Calculated properties

[HSE06-D3//r2SCAN+rVV10] Si(nPr)Cl3 adsorbed on dried amorphous SiO2, with strained, exposed Si and 1.4 free OH per nm², coverage 0.69 per nm², reacted: split into SiC3H7Cl2 (on O) and Cl (on Si), 1 Si-Cl bond opened (remark: the same calculation in r2SCAN+rVV10 missed its lab check; one small patch, and a learned potential made the glass; the surface is metastable, as it has a lower form; other products may be lower): adsorption energy of the reacted state relative to the gas-phase molecule (negative if exothermic) = -3.53 eV
[r2SCAN] amorphous InGaZnO4 with a low mass density of 5.24 g cm⁻³, 13 O atoms (those within 4 Å of the defect) at an O vacancy holding one H (charge -1; as H on metal; the missing O was bonded to 1 In, 1 Ga and 1 Zn; nearest metals Zn at 1.5 Å, Ga at 1.9 Å, In at 2.2 Å, Zn at 2.7 Å and In at 3.1 Å) (remark: not checked against measurements; a learned potential made the glass; metals trap two of the electrons, and in HSE06 such forms are almost never as stable as charge +1; without the cell's charged background, about 0.2 eV higher per unit of positive charge): average defect-induced change in the initial-state O 1s binding energy of the same atoms = -0.22 eV